{"formula": "isolated Cu adatom at the A-type step (square microfacet) of Ti(0001)", "xc": "RPBE", "adsorption energy difference between the foot of the step and the terrace (step minus terrace, negative if the step is favored) [eV]": -0.452}
{"formula": "Co transport along the coincidence interface of Rh(111) with β-Si3N4(0001)", "case": "matched at 25:3 surface cells, rotated by 30°, Si3N4 strained by 2% and 2%", "xc": "RPBE", "remark": "the same calculation in r2SCAN missed its lab check; an idealized interface", "Q = E_f + Em along [-101] (E_f = 0 if no defect must form) [eV]": 2.32, "Q = E_f + Em along [1-21] (E_f = 0 if no defect must form) [eV]": 2.32, "activation energy in the easiest direction minus the bulk value [eV]": -0.89, "effective boundary activation energy with segregation, Qgb + E_seg, minus the bulk activation energy (lowest-Q direction) [eV]": -1.12}
{"formula": "interstitial O near the interfaces of HfO2 over SiO2 on Si(001)", "case": "0.6 Å into the Si from interface 1, the upper (001) face of Si against SiO2, bonded to 2 Si at charge 0, bonded to 2 Si at charge -2", "xc": "DFT-HSE06", "remark": "one site in one model; the defect moves or rebonds away from this site", "d_min of the O atom (bond to Si, q = 0) [Å]": 1.609, "IAO-based partial atomic charge on O at total charge 0 [e]": -0.91}
{"formula": "hydroxylated monoclinic HfO2(-111), with 2.3 terminal OH, 2.3 bridging OH and 2.3 H2O per nm²", "case": "reaction O-H* + InMe3 → O-InMe2* + CH4 (first ligand exchange), 1.31 nm² cell", "xc": "ωB97M-V//r2SCAN+rVV10", "remark": "not checked against measurements; other bonds change too", "adsorption energy of the reactant before it reacts (negative values mean binding) [eV]": -1.09}
{"formula": "non-crystalline HfF4", "case": "ligand transfer F* + Sn(acac)2 → acac* + SnF(acac), which hands acac to a top Hf atom (originally bonded to 6 F), 1.39 nm² cell", "xc": "r2SCAN+rVV10", "remark": "one site of one small amorphous model", "equilibrium length of the newly formed O-Hf bond in the optimized product structure [Å]": 2.06}
{"formula": "parallel bilayer GaS with AbbA BccB stacking", "case": "at +4% biaxial strain, sites lettered from the bottom, anions in capitals", "xc": "r2SCAN+rVV10", "remark": "not checked against measurements", "interlayer separation measured between the facing planes of atoms [Å]": 3.120, "dipole potential step (upper vacuum relative to lower vacuum) [mV]": 4.5, "frequency of the shearing vibration between rigid layers [cm-1]": 17.8, "interlayer breathing frequency ωLB in the rigid-layer model [cm-1]": 31.0, "difference in mean electrostatic potential at the atomic sites (upper layer minus lower) [mV]": 3.3, "interlayer electron transfer (bottom to top) [×10¹² cm⁻²]": 0.33}
{"formula": "2H-WSe2", "case": "defect pair of the W vacancy and P replacing Se (V_{W}–P_{Se}), 2H polytype, at the measured lattice, charge -1, Cs symmetry, local vibrational mode: the 2nd highest of 2", "xc": "DFT-r2SCAN", "remark": "the ground state's spin is unsure", "harmonic frequency [cm-1]": 334}
{"formula": "Nb4N3", "sg": "I4/mmm", "case": "Ge migration by the vacancy mechanism, on Nb's site, paired with a vacancy of Nb, rich limits set by the pure elements or spontaneous vacancies, ignoring other compounds", "xc": "optB86b-vdW on r2SCAN geometries", "remark": "the same calculation in r2SCAN missed its lab check; diffusion in real samples may be far faster", "diffusion activation energy at the equilibrium vacancy concentration under Nb-rich conditions [eV]": 5.12, "diffusion activation energy at the equilibrium vacancy concentration under N-rich conditions [eV]": 3.11}
{"formula": "non-crystalline La2Si2O7", "case": "reaction Si-O + CH3OH → Si-OCH3 + H-O of one molecule with one Si-O bond, at one 1.63 Å bond picked for a low transition state and for a low product, with the attacked Si bonded to 4 O, and the leaving O to 1 Si and 2 La at angles of 100° and 130° to the bond", "xc": "PBE0-D3(BJ) on r2SCAN+rVV10 geometries", "remark": "not checked against measurements; a learned potential made the glass; other bonds change too; the search is unsure in glasses with a metal; includes a lasting rearrangement of the glass", "E(pre-reaction complex) − E(empty glass) − E(free molecule) [eV]": -0.16}
{"formula": "amorphous ternary oxide containing indium and zinc in a mole ratio of 1 to 2", "case": "O atom (neighbours Zn at 1.92 Å (which has 4 O), Zn at 1.97 Å (4 O), Zn at 1.99 Å (4 O), In at 2.22 Å (6 O); 3.55 Å from the defect) at an O vacancy (charge 0; the missing O was bonded to 4 Zn; nearest metals Zn at 1.6 Å, Zn at 1.7 Å, Zn at 1.8 Å, Zn at 2.4 Å and Zn at 3.4 Å)", "xc": "DFT-r2SCAN", "remark": "not checked against measurements; a learned potential made the glass; with the core hole its sign may differ", "O 1s BE shift (initial state only) vs. mean O BE of the defect-free film [eV]": 0.09, "initial-state chemical shift of the O 1s XPS binding energy from the same atom's defect-free value [eV]": -0.12}
{"formula": "reaction in water with HF and Al(NH2)2(NH3)(NHAl(NH2)2(NH3)) as reactants and AlF(NH2)2(NH3) and Al(NH2)3(NH3) as products", "case": "undissociated molecules at 1 mol/L in pure water, no explicit solvent", "xc": "DLPNO-CCSD(T)/CBS//B3LYP-D4 plus ωB97M-V/SMD solvation", "remark": "checked against only a few measurements; the continuum hydrates HF too weakly", "reaction Gibbs energy ΔrG at 25 °C [kJ mol⁻¹]": -118.2}
{"formula": "Si(111) with an on-top H monolayer (one per top Si) plus an additional 3.5 HCl per nm²", "case": "recoil ejection of Cl from the surface, kick along the outward normal to the Cl atom, which has 1 Cl-Si bond to the surface and is outermost, 1.15 nm² cell at 0 K, one trajectory after a recoil of 4.271 eV, the departing fragment being the kicked atoms with any ligands that hung on them, less any that have broken away", "xc": "r2SCAN molecular dynamics", "Δz of the departing fragment at 10.65 fs [Å]": 0.50, "Δz of the departing fragment at 23.34 fs [Å]": 1.02, "Δz of the departing fragment at 38.74 fs [Å]": 1.51, "Δz of the departing fragment at 71.74 fs [Å]": 2.01, "Δz of the departing fragment at 124.54 fs [Å]": 2.51, "Δz of the departing fragment at 210.34 fs [Å]": 3.00}
{"formula": "a single Ru adatom at a close-packed step of Ag(100)", "xc": "transition-state theory on RPBE with r2SCAN+rVV10's prefactor", "remark": "the same calculation in r2SCAN+rVV10 missed its lab check on barriers; the adatom is metastable, as it's lower once it enters or rearranges the surface", "jump rate per path parallel to the step at its foot, 25 °C [s⁻¹]": 160000, "jump rate per path parallel to the step at its foot, 100 °C [s⁻¹]": 4.7e+06, "jump rate per path parallel to the step at its foot, 250 °C [s⁻¹]": 2.3e+08, "jump rate per path parallel to the step at its foot, 400 °C [s⁻¹]": 2e+09}
{"formula": "a-Al2O3 on a-In3GaZn2O8", "case": "O atom (bonded to 3 Al at 1.76 to 1.90 Å; 3.4 Å from the defect's centre; 3.4 Å into the amorphous Al2O3 from the interface) at an O vacancy (charge 0; 2.1 Å into the amorphous Al2O3 from the interface) in a stack", "xc": "r2SCAN ΔSCF on HSE06 geometries", "remark": "atoms' shifts narrowly missed their lab check; one small model of the interface", "defect-induced shift in the O 1s binding energy of the same atom [eV]": -0.03}
{"formula": "Al(CH3) on Rh(100)", "xc": "r2SCAN+rVV10//rev-vdW-DF2", "remark": "the same calculation in rev-vdW-DF2 missed its lab check", "reaction energy of formation from solid aluminum, gaseous CH4 and gaseous H2 [eV]": -1.86}
{"formula": "In-Ga-Zn oxide (amorphous, 1:2:1 metal atomic ratio)", "case": "Ga atom (bonded to 4 O at 1.83 to 1.90 Å), defect-free, quenched sample 5", "xc": "DFT-r2SCAN", "remark": "such values missed their lab check; a learned potential made the glass", "⁷¹Ga QCC (C_Q) [MHz]": 12.6, "η (EFG)": 0.28}
{"formula": "In-Ga-Zn oxide (amorphous, 1:1:2 metal atomic ratio)", "case": "In atom (bonded to 6 O at 2.14 to 2.58 Å), defect-free, quenched sample 7", "xc": "DFT-r2SCAN", "remark": "such values missed their lab check, which had only other elements; a learned potential made the glass", "¹¹⁵In NMR quadrupolar coupling parameter C_Q [MHz]": 234, "η (EFG)": 0.65}
{"formula": "In-Ga-Zn oxide (amorphous, 2:1:2 metal atomic ratio)", "case": "In atom (bonded to 6 O at 2.05 to 2.43 Å), defect-free, quenched sample 6", "xc": "HSE06 on r2SCAN geometries", "remark": "such values missed their lab check, which had only other elements; a learned potential made the glass", "¹¹⁵In NMR quadrupolar coupling parameter C_Q [MHz]": -325}
{"formula": "bare, unpassivated (001) surface of the C54 polymorph of TiSi2", "case": "surface Ti atom (bonded to 8 Si, and to S of the adsorbate; 0.1 Å below the adsorbate-free surface's top heavy atom) beside reacted SF4 (split into S (on Si and Ti), 3 × F (on Ti) and F (on Si and Ti)), coverage 0.64 per nm²", "xc": "PBEsol ΔSCF on r2SCAN+rVV10 geometries", "remark": "its lab check passed, but had no case like this; the thin slab distorts; the surface is metastable, as it has a lower form; its calibration, in a metal, may not carry over; other products may be lower", "Ti 2p3/2 core-level binding energy relative to EF (calibrated against one experimental peak) [eV]": 453.77}
{"formula": "InAs(100) slab", "sg": "F-43m", "case": "18.3 Å slab, with a stepped cut in a cell of 6.11 × 6.11 Å, for the As atom 0.19 Å below the outermost atom", "xc": "DFT-r2SCAN", "remark": "the clean faces are a reconstruction, which may need heat to form; may depend on the slab's thickness", "Bader effective charge Q [e]": -0.63, "closest As-In contact [Å]": 2.488}
{"formula": "a 5-atom Ni cluster on TiN(111), with a full layer of NH in the places of the next N", "case": "unreacted with the surface", "xc": "r2SCAN+rVV10", "remark": "this method missed its lab check; a larger cell may hold a lower, longer shape; rests on an intact structure that is metastable against reacting with the surface; an idealized termination; the flat form isn't level", "energy of the heaped or upright form relative to the flat-lying form [eV]": -0.90}
{"formula": "a free-standing (101) film of 6 cation layers cut from tetragonal (P42/nmc) ZrO2", "case": "indexed on a 3.6 × 3.6 × 5.2 Å cell, with 2 H2O taken up on each face, doped with 2 Y for Zr and 1 O vacancy per 45 Å² cell, dopants in the middle layers", "xc": "r2SCAN on r2SCAN+rVV10 geometries", "remark": "not checked against measurements", "solution energy relative to bixbyite Y2O3 and monoclinic ZrO2 [eV per Y]": 0.006}
{"formula": "amorphous InGaZnO4 (cooled at 3 K/ps)", "case": "O atom (bonded to 3 In and 1 Ga; 2.96 Å from the defect) at an O vacancy holding one H (charge -1; as H on metal; the missing O was bonded to 2 In and 1 Zn; nearest metals In at 1.8 Å, In at 1.9 Å, Zn at 2.2 Å, Ga at 3.3 Å and Zn at 3.5 Å)", "xc": "DFT-r2SCAN", "remark": "not checked against measurements; a learned potential made the glass; it may ionize in a larger cell; metals trap two of the electrons, and in HSE06 such forms are almost never as stable as charge +1; without the cell's charged background, about 0.2 eV higher per unit of positive charge; with the core hole its sign may differ", "O 1s BE shift (initial state only) vs. mean O BE of the defect-free film [eV]": 0.20, "initial-state chemical shift of the O 1s XPS binding energy from the same atom's defect-free value [eV]": -0.11}
{"formula": "monoclinic Ga2O3", "case": "Sr replacing Ga (Sr_{Ga}), charge 0, spin 1/2, on the Ga site with 6 O at a mean 2.00 Å, about C1 symmetry, nucleus: Ga with 6 O at 1.93 to 2.08 Å, 3.25 Å from the atom with the most spin", "xc": "PBEsol on HSE06 geometries", "remark": "a lower, rearranged state exists; the isotropic part lacks core polarization", "A_iso(⁶⁹Ga) [MHz]": -28.5, "anisotropic part (A∥ − a_iso)/2 of the ⁶⁹Ga hyperfine interaction [MHz]": 0.29}
{"formula": "aqueous conversion of [Ta(C2O4)3(H2O)2]⁻ (dodecahedral, singlet, ligand bound by 6 carboxyl O) to [Ta(C2HO4)(C2O4)2(OH)]⁻ (pentagonal bipyramidal, singlet, ligand bound by 6 carboxyl O, protonated at carboxyl O)", "case": "balanced by liquid water; ligand, in any protonation state: oxalate", "xc": "LC-ωPBE-D3(BJ)/SMD//B3LYP-D4 with no outer waters", "remark": "not checked against measurements", "standard Gibbs energy difference (products − reactants) at 25 °C [kJ mol⁻¹]": -12.0}
{"formula": "Co", "sg": "Fm-3m", "case": "A step (close-packed, with a square microfacet) on the (111) surface, unreconstructed, one layer high, from the vicinal (223) surface with terraces 9.9 Å wide", "xc": "DFT-PBEsol", "reduction in step energy per period due to relaxation [meV]": 29, "number of missing neighbors within 2.94 Å per step period, in excess of those of the terraces": 2, "repeat distance along the step [Å]": 2.45, "step height [Å]": 2.00}
{"formula": "bixbyite In2O3", "sg": "Ia-3", "case": "defect pair of interstitial O and Ti replacing In (O_{i}–Ti_{In}), charge +2, spin 1/2, on the In site with 6 O at a mean 2.19 Å, about C1 symmetry, nucleus: In with 6 O at 2.10 to 2.31 Å, 4.52 Å from the atom with the most spin", "xc": "r2SCAN on HSE06 geometries", "remark": "the isotropic part lacks core polarization", "isotropic hyperfine coupling constant a_iso for ¹¹⁵In [MHz]": -14.5, "¹¹⁵In anisotropic HF coupling A_aniso (A∥ = A_iso + 2A_aniso) [MHz]": -0.12}
{"formula": "product complex of the gas-phase ligand exchange Sc(MeCp)3 + AlCl3 → Sc(MeCp)2Cl + Al(MeCp)Cl2", "case": "singlet", "xc": "ωB97X-D3(BJ)", "Al–C distance (bond formed in the reaction) [Å]": 2.22, "Mayer bond order of the Al–C bond formed in the reaction": 2.17}
{"formula": "hydroxylated monoclinic ZrO2(-111) surface (4.5 bridging OH/nm²)", "case": "C atom (bonded to 3 C) of intact adsorbed benzaldehyde, coverage 0.75 per nm²", "xc": "PBEsol ΔSCF on r2SCAN+rVV10 geometries", "remark": "not checked against measurements; a bond of the surface opens", "core-level C 1s binding-energy shift (relative to C bonded to 3 C in gaseous benzaldehyde) [eV]": -1.28}
{"formula": "gaseous ZnEt(NEt2)", "case": "name: (diethylamido)(ethyl)zinc", "xc": "G0W0@ωB97X-D3(BJ)//ωB97X-D3(BJ)", "remark": "not checked against measurements", "IE of occupied level 8, numbered from the top with degenerate levels merged [eV]": 13.6, "IE of occupied level 9, numbered from the top with degenerate levels merged [eV]": 14.3, "IE of occupied level 10, numbered from the top with degenerate levels merged [eV]": 14.4, "IE of occupied level 11, numbered from the top with degenerate levels merged [eV]": 14.8, "IE of occupied level 12, numbered from the top with degenerate levels merged [eV]": 15.1, "IE of occupied level 13, numbered from the top with degenerate levels merged [eV]": 15.4}
{"formula": "non-crystalline HfSiO4", "case": "reaction Si-O + HBr → Si-Br + H-O of one molecule with one Si-O bond, at one 1.62 Å bond picked as typical, with the attacked Si bonded to 4 O, and the leaving O to 2 Si at an angle of 138° to the bond, with the molecule beside it, before it reacts", "xc": "r2SCAN+rVV10", "remark": "a learned potential made the glass", "net Bader charge of the silicon atom under attack [e]": 3.26, "Bader charge of the leaving oxygen [e]": -1.64, "Bader charge of the molecule-derived Br [e]": -0.13, "Bader charge q(H) of the transferred atom [e]": 0.16}
{"formula": "GaAlSb2", "sg": "P-4m2", "case": "Br on Sb's site, an ordered alloy", "xc": "r2SCAN+rVV10", "Br–Al nearest-neighbour bond length for charge +1 [Å]": 2.58, "off-centre displacement of the Br atom at charge +1 [Å]": 0.50, "Br–Al nearest-neighbour bond length for charge 0 [Å]": 2.50, "off-centre displacement of the Br atom at charge 0 [Å]": 1.08}